DFT results

pristine anatase TiO$_2$(101), ordered monolayer of the carboxylic acid C7HF5O2 (R-COOH → RCOO* + H*, R = pentafluorophenyl, H* on a surface anion), 3.45 molecules/nm², 2 per cell; BEEF-vdW on rev-vdW-DF2 geometries (remark: not checked against measurements); reaction energy per molecule (from the uncoated surface and the gas, negative if favourable): -1.31 eV
hydroxylated monoclinic-phase HfO$_2$ ($\bar{1}$11) bearing 2.3/nm² terminal OH and 2.3/nm² bridging OH, ordered monolayer of the aminosilane C22H49NSi (O-H* + R-SiMe2(NMe2) → O-SiMe2R* + HNMe2, R = octadecyl), 2.29 molecules/nm², 1 per cell; rev-vdW-DF2 (remark: not checked against measurements); reaction energy per molecule (from the uncoated surface and the gas, negative if favourable): -2.35 eV; reaction energy per area (from the uncoated surface and the gas, negative if favourable): -5.4 eV/nm²
uncoated NiAl(110) substrate, ordered monolayer of the phosphonic acid C11H25O3P (R-PO(OH)2 → RPO3H* + ½ H2, R = undecyl), 4.33 molecules/nm², 1 per cell; optB88-vdW on rev-vdW-DF2 geometries (remark: not checked against measurements); reaction energy per molecule (from the uncoated surface and the gas, negative if favourable): -3.75 eV
uncoated GaN(10$\bar{1}$0) substrate, ordered monolayer of the alcohol C10H5F17O (R-OH → RO* + H*, R = 1H,1H,2H,2H-perfluorodecyl, H* on a surface anion), 2.03 molecules/nm², 1 per cell; r2SCAN+rVV10 on rev-vdW-DF2 geometries (remark: not checked against measurements); reaction energy per molecule (from the uncoated surface and the gas, negative if favourable): -3.61 eV
bare m-ZrO$_2$(001) surface, ordered monolayer of the amine C10H6F17N (R-NH2 → RNH2*, R = 1H,1H,2H,2H-perfluorodecyl), 3.73 molecules/nm², 1 per cell; rev-vdW-DF2 (remark: not checked against measurements; the surface may rebuild to a lower form); reaction energy per molecule (from the uncoated surface and the gas, negative if favourable): -2.03 eV; reaction energy per area (from the uncoated surface and the gas, negative if favourable): -7.6 eV/nm²
bare Rh(111), ordered monolayer of the carboxylic acid C9H18O2 (R-COOH → RCOO* + ½ H2, R = octyl), 4.02 molecules per nm², 1 per cell; rev-vdW-DF2 (remark: not checked against measurements); reaction energy per molecule (from the uncoated surface and the gas, negative if favourable): -1.45 eV; reaction energy per area (from the uncoated surface and the gas, negative if favourable): -5.8 eV/nm²; work function of the uncoated surface: 5.46 eV
bare rutile SnO2(110), ordered monolayer of the carboxylic acid C7HF5O2 (R-COOH → RCOO* + H*, R = pentafluorophenyl, H* on a surface anion), 2.33 molecules per nm², 1 per cell; rev-vdW-DF2 (remark: not checked against measurements; sensitive to the slab's thickness); reaction energy per molecule (from the uncoated surface and the gas, negative if favourable): -2.76 eV; reaction energy per area (from the uncoated surface and the gas, negative if favourable): -6.4 eV/nm²
Al(111) (clean surface), ordered monolayer of the carboxylic acid C13H23F3O2 (R-COOH → RCOO* + ½ H2, R = 12,12,12-trifluorododecyl), 4.15 molecules/nm², 2 per cell; optB88-vdW on rev-vdW-DF2 geometries (remark: not checked against measurements; a thicker slab binds a little more weakly); reaction energy per molecule (from the uncoated surface and the gas, negative if favourable): -3.33 eV
uncoated RuAl(110) substrate, ordered monolayer of the phosphonic acid C4H11O3P (R-PO(OH)2 → RPO3H* + ½ H2, R = butyl), 3.19 molecules/nm², 2 per cell; BEEF-vdW on rev-vdW-DF2 geometries (remark: not checked against measurements; r2SCAN+rVV10's magnetism here may be an artefact); reaction energy per molecule (from the uncoated surface and the gas, negative if favourable): -1.81 eV; work function of the uncoated surface: 4.91 eV
Ag(111) (clean surface), ordered monolayer of the phosphonic acid C12H24F3O3P (R-PO(OH)2 → RPO3H* + ½ H2, R = 12,12,12-trifluorododecyl), 4.63 molecules/nm², 1 per cell; rev-vdW-DF2 (remark: not checked against measurements); reaction energy per molecule (from the uncoated surface and the gas, negative if favourable): -2.01 eV; reaction energy per area (from the uncoated surface and the gas, negative if favourable): -9.3 eV/nm²; work function of the uncoated surface: 4.77 eV
Pt(111) (clean surface), ordered monolayer of the alkyne C20H38 (R-C≡CH → RCC* + ½ H2, R = octadecyl), 3.75 molecules/nm², 1 per cell; BEEF-vdW on rev-vdW-DF2 geometries (remark: not checked against measurements); reaction energy per molecule (from the uncoated surface and the gas, negative if favourable): -1.95 eV; work function of the uncoated surface: 5.93 eV
bare w-ZnO(10$\bar{1}$0), ordered monolayer of the phosphonic acid C11H25O3P (R-PO(OH)2 → RPO3H* + H*, R = undecyl, H* on a surface anion), 2.39 molecules/nm², 2 per cell; r2SCAN+rVV10 on rev-vdW-DF2 geometries (remark: not checked against measurements; protons moved, so the layer isn't quite the equation's product); reaction energy per molecule (from the uncoated surface and the gas, negative if favourable): -4.27 eV
W(110) (clean surface), ordered monolayer of the carboxylic acid C7H5F9O2 (R-COOH → RCOO* + ½ H2, R = 1H,1H,2H,2H-perfluorohexyl), 2.83 molecules/nm², 1 per cell; optB88-vdW on rev-vdW-DF2 geometries (remark: not checked against measurements; a carboxylate has bent over, and binds through its carbon too); reaction energy per molecule (from the uncoated surface and the gas, negative if favourable): -2.82 eV
bare Ta(110), ordered monolayer of the alcohol C10H5F17O (R-OH → RO* + ½ H2, R = 1H,1H,2H,2H-perfluorodecyl), 2.61 molecules per nm², 1 per cell; rev-vdW-DF2 (remark: not checked against measurements); reaction energy per molecule (from the uncoated surface and the gas, negative if favourable): -2.88 eV; reaction energy per area (from the uncoated surface and the gas, negative if favourable): -7.5 eV/nm²; work function of the uncoated surface: 5.06 eV
bare Au(111), ordered monolayer of the phosphonic acid C11H23O3P (R-PO(OH)2 → RPO3H* + ½ H2, R = undec-10-enyl), 4.58 molecules per nm², 1 per cell; BEEF-vdW on rev-vdW-DF2 geometries (remark: not checked against measurements; without the herringbone reconstruction); reaction energy per molecule (from the uncoated surface and the gas, negative if favourable): -0.63 eV; work function of the uncoated surface: 5.34 eV
Ir(111) (clean surface), ordered monolayer of the alkyne C10H18 (R-C≡CH → RCC* + ½ H2, R = octyl), 3.93 molecules/nm², 1 per cell; BEEF-vdW on rev-vdW-DF2 geometries (remark: not checked against measurements; a thicker slab probably binds a little more strongly); reaction energy per molecule (from the uncoated surface and the gas, negative if favourable): -1.72 eV